[HISS] hexagonal Mo₂CSi(112̄0) surface (space group P6̄m2), 7.4 Å film: calculated energy gap = 0.00 eV
[OFR2] tetragonal MgHfPt₂Bi₂ (space group I4̄2d): calculated energy gap = 0.00 eV
[PBEsol+DMFT] tetragonal MoCoGa(110) surface (space group I4mm), 13.7 Å film: calculated energy gap = 0.00 eV
[HSE06] monoclinic CaPb₂Br₆ (space group C2/m), 2D slab, 1 layer: calculated energy gap = 4.09 eV
[HSE06] tetragonal ZnAl(110) surface (space group P4/mmm), 9.9 Å film: calculated energy gap = 0.00 eV
[HSE06] GaAl2PSb2 (space group Imm2), (100) surface, 4.2 Å film: calculated energy gap = 2.24 eV
[vdW-DF-C09] ordered InSe₀.₇₅S₀.₂₅, 2D slab: calculated energy gap = 1.74 eV
[HSE06] Sc3As2S, (10-10) film, about 10 Å thick ({211} on the underlying cubic axes): calculated energy gap = 0.00 eV
[HSE06] CuAu-ordered copper indium sulfide: calculated energy gap = 1.19 eV [expt.: CuInS2 (chalcopyrite): band gap 1.5 eV (direct, rounded value)]
[r²SCAN] monoclinic Pt₃Ni₇ (space group C2/m): calculated energy gap = 0.00 eV
[HSE06] rhombohedral Ag₂Cu₂In(101̄1) surface (space group R3̄m), 5.0 Å film: calculated energy gap = 0.00 eV
[r²SCAN] YSc2ZrSb2 (space group I4mm), (100) surface, 8.3 Å film: calculated energy gap = 0.00 eV
[mTASK] tetragonal Y₅InTe₄(100) surface (space group I4/m), 9.6 Å film: calculated energy gap = 0.00 eV
[HSE06] RbMgAgTe₂, (100)-oriented film, about 9 Å thick, with S for the outermost Te: calculated energy gap = 1.98 eV
[revTPSS] orthorhombic Ru₂Ni₃AlSi₄ (space group Cmmm): calculated energy gap = 0.00 eV
[HSE06] TiWN (space group I41md): calculated energy gap = 0.00 eV